| Compound | Symmetry | Case | Method | Remark | E_form [eV] |
|---|---|---|---|---|---|
| Ta2BaNaO6 | #65 | neutral V_Ta, supercell size: 30 atoms, reference: pure elements | hybrid DFT (HSE06) | doubtful: it includes the strain energy of another functional's geometry | 10.08 |